First-principles data

| Crystal | Case | Functional | Remark | Core-level O 1s binding-energy shift (relative to O bonded to C and Ti in gaseous Ti(OMe)4) [eV] |
|---|---|---|---|---|
| hydroxylated anatase TiO2(001), with 4.7 terminal OH per nm² | O atom (in C2H7O3Ti; bonded to C and Ti, and to Ti of the surface) of the adsorbed product of the step O-Ti(OMe)3* + H2O → O-Ti(OH)(OMe)2* + MeOH (earlier: Ti(OMe)4 monomer binds at O-H and loses OMe as MeOH), coverage 0.78 per nm² | HSE06 ΔSCF on r2SCAN+rVV10 geometries | not checked against measurements; the real surface's full reconstruction is left out; the product may have lower forms | 0.41 |